Simulation summary

When W_Sc in B2 AlSc (1 in 16) is calculated with PBEsol, the avg. dopant–NN distance (8 neighbors) is 2.820 Å and the atomic volume change ΔΩ/Ω_0 is -1.133 %.
We ran PBEsol on Al_Pb in PbCaF4 [R-3m] (under -1% of biaxial strain in the (0001) plane ({111} on the underlying cubic axes), 1 in 4) and found that its avg. dopant–NN distance (8 neighbors) is 2.198 Å and its atomic volume change ΔΩ/Ω_0 is -0.120 %.
We ran PBE on Al_Si in MnP-type nickel monosilicide [Pnma] (1 in 16) and found that its avg. dopant–NN distance (8 neighbors) is 2.495 Å and its atomic volume change ΔΩ/Ω_0 is 0.562 %.
We ran PBE on Si_Ga in GaAu [Pnma] (12.5% Si) and found that its avg. dopant–NN distance (8 neighbors) is 2.749 Å and its atomic volume change ΔΩ/Ω_0 is -0.561 %.
When Hg substituting for Au in Li2AuCd [Fm-3m] (12.5% Hg) is calculated with r2SCAN (remark: doubtful), the avg. dopant–NN distance (8 neighbors) is 2.780 Å.
We ran PBE on Cd_Ag in Heusler SnAg2Li (25% Cd) and found that its avg. dopant–NN distance (8 neighbors) is 2.994 Å and its atomic volume change ΔΩ/Ω_0 is 4.816 %.
When Cu_Pb (site 2 of 2) in Ti2ZrPb3O9 [Pmm2] (1 in 6) is calculated with PBEsol (remark: doubtful: the result may have an error that comes from the set-up or the analysis), the avg. dopant–NN distance (8 neighbors) is 2.410 Å.